Calculated properties

PET-OMAD-S (machine-learned potential) run on Ba3MgLa3Se8 [No. 166], neutral barium vacancy (V_Ba), 30-atom supercell, elemental reference states finished: formation enthalpy = 3.00 eV
r²SCAN run on Ta2Nb4C3N3 [P-3m1], neutral C interstitial, 48-atom cell, from the pure elements finished: formation enthalpy = 4.44 eV
vdW-DF run on In5GaP4Sb2 [No. 156], neutral indium vacancy (V_In) (site 5 of 5), 36-atom supercell, elemental reference states (remark: doubtful: it includes the strain energy of another functional's geometry) finished: formation enthalpy = 0.12 eV
HSE06 run on LiOsCl6 [No. 12], neutral antisite lithium on the osmium sublattice (Li_Os), 32-atom supercell, elemental reference states (remark: doubtful: it includes the strain energy of another functional's geometry) finished: formation enthalpy = 2.74 eV
SevenNet-0 (machine-learned potential) run on Ba3Ti2O6 [I4/mmm], neutral Ba vacancy (9-fold site), 44-atom cell, from the pure elements finished: formation enthalpy = 1.17 eV
HSE06 run on In4AlN2As3 [No. 1], neutral arsenic vacancy (V_As) (site 1 of 3), 30-atom supercell, elemental reference states (remark: doubtful: it includes the strain energy of another functional's geometry) finished: formation enthalpy = 1.01 eV
HSE06 run on Sr2Pd2Zn3 [No. 12], neutral antisite palladium on the zinc sublattice (Pd_Zn) (4-fold site), 28-atom supercell, elemental reference states (remark: doubtful: it includes the strain energy of another functional's geometry) finished: formation enthalpy = -0.21 eV
MS-PBEl run on InGa6As3Sb4 [Imm2], neutral Ga vacancy (site 4 of 6), 28-atom cell, from the pure elements (remark: doubtful: it includes the strain energy of another functional's geometry) finished: formation enthalpy = 3.15 eV
r2SCAN+SOC run on TaRuPtPd [Pmmm], neutral Ru-on-Ta antisite, 32-atom cell, from the pure elements (remark: doubtful: it includes the strain energy of another functional's geometry) finished: formation enthalpy = 3.54 eV
HSE06 run on Pb3Cd2S5 [C2/m], neutral Cd-on-Pb antisite (site 2 of 2), 30-atom cell, from the pure elements (remark: doubtful: it includes the strain energy of another functional's geometry) finished: formation enthalpy = -0.07 eV
r²SCAN run on CaMg4Ag2 [No. 136], neutral magnesium vacancy (V_Mg), 28-atom supercell, elemental reference states finished: formation enthalpy = 1.27 eV
vdW-DF3-opt2 run on Hf2PtSe3Te3, neutral tellurium vacancy (V_Te) (site 1 of 3) in a sheet, 27-atom supercell, elemental reference states (remark: doubtful: it includes the strain energy of another functional's geometry) finished: formation enthalpy = 0.95 eV
HSE06 run on GaBP2 [No. 156], neutral antisite boron on the gallium sublattice (B_Ga) (site 1 of 2), 32-atom supercell, elemental reference states (remark: doubtful: it includes the strain energy of another functional's geometry) finished: formation enthalpy = 0.04 eV
SCAN run on Li4CdP2 [R-3m], neutral Li vacancy (6-fold site), 28-atom cell, from the pure elements (remark: doubtful: it includes the strain energy of another functional's geometry) finished: formation enthalpy = 2.24 eV
r2SCAN+rVV10 run on Cd2SSe [No. 24], neutral selenium vacancy (V_Se) (site 2 of 2), 32-atom supercell, elemental reference states (remark: doubtful: it includes the strain energy of another functional's geometry) finished: formation enthalpy = 3.21 eV
BEEF-vdW run on Zr5Si4 [No. 193], neutral silicon vacancy (V_Si) (8-fold site), supercell size: 36 atoms, chemical potential limit: Si-rich (remark: doubtful: it includes the strain energy of another functional's geometry) finished: formation enthalpy = 1.02 eV
rVV10 run on W4STe7 [No. 156], neutral tellurium vacancy (V_Te) (site 7 of 7), 36-atom supercell, elemental reference states finished: formation enthalpy = 2.30 eV
MACE-MPA-0 (machine-learned potential) run on Ga2AlP2As [No. 25], neutral aluminum vacancy (V_Al) (next to 2 As and 2 P), 24-atom supercell, elemental reference states finished: formation enthalpy = 3.39 eV
PBEsol run on Al7P5As2 [No. 160], neutral arsenic vacancy (V_As) (site 1 of 2), 56-atom supercell, elemental reference states finished: formation enthalpy = 3.60 eV
HSE06 run on Ba2PdAg3Sb4 [P-4m2], neutral Ba vacancy, 30-atom cell, from the pure elements (remark: doubtful: it includes the strain energy of another functional's geometry) finished: formation enthalpy = 4.16 eV
MACE-MPA-0 (machine-learned potential) run on Ti3PtSe6 [No. 148], neutral antisite platinum on the titanium sublattice (Pt_Ti) (site 2 of 2), 30-atom supercell, elemental reference states finished: formation enthalpy = 2.92 eV
r²SCAN run on Sc2TeSe [No. 187], neutral scandium vacancy (V_Sc), 36-atom supercell, elemental reference states finished: formation enthalpy = 0.46 eV
HSE06 run on Ti4Al5 [No. 139], neutral antisite titanium on the aluminum sublattice (Ti_Al) (next to 8 Al and 4 Ti), supercell size: 27 atoms, chemical potential limit: Al-rich (remark: doubtful: it includes the strain energy of another functional's geometry) finished: formation enthalpy = 1.82 eV
PET-OMat-S (machine-learned potential) run on HfTiMoPd [No. 99], neutral antisite hafnium on the palladium sublattice (Hf_Pd), 32-atom supercell, elemental reference states finished: formation enthalpy = 2.19 eV
r²SCAN run on In5AlAs3Sb3 [No. 38], neutral antisite aluminum on the antimony sublattice (Al_Sb) (6-fold site), 24-atom supercell, elemental reference states (remark: doubtful) finished: formation enthalpy = 0.84 eV
rev-vdW-DF2 run on TaW2MoAs6 [No. 8], neutral tungsten vacancy (V_W) (6-fold site), 30-atom supercell, elemental reference states (remark: doubtful: it includes the strain energy of another functional's geometry) finished: formation enthalpy = 1.54 eV
SevenNet-0 (machine-learned potential) run on NbSnPt2S8 [No. 12], neutral antisite platinum on the sulfur sublattice (Pt_S) (site 2 of 4), 24-atom supercell, elemental reference states (remark: doubtful: it includes the strain energy of another functional's geometry) finished: formation enthalpy = 0.56 eV
HSE06 run on CaYPd5Si2 [P4/mmm], neutral Pd interstitial, 36-atom cell, from the pure elements (remark: doubtful: it includes the strain energy of another functional's geometry) finished: formation enthalpy = 1.43 eV
HSE06 run on Fe4Co4Ni5 [No. 87], neutral iron vacancy (V_Fe), 26-atom supercell, elemental reference states (remark: doubtful: it includes the strain energy of another functional's geometry) finished: formation enthalpy = 1.65 eV
r²SCAN run on Sc10Ga3Bi3 [P-62m], neutral Sc interstitial, 32-atom cell, from the pure elements finished: formation enthalpy = 2.20 eV
TM run on Pt3Pd2Zn4 [No. 164], neutral zinc vacancy (V_Zn) (next to 3 Pd, 4 Pt and 1 Zn), 36-atom supercell, elemental reference states (remark: doubtful: it includes the strain energy of another functional's geometry) finished: formation enthalpy = 2.28 eV
r2SCAN+SOC run on Ag4Cu [No. 139], neutral antisite copper on the silver sublattice (Cu_Ag) (next to 8 Ag and 4 Cu), supercell size: 25 atoms, chemical potential limit: Cu-rich finished: formation enthalpy = 0.29 eV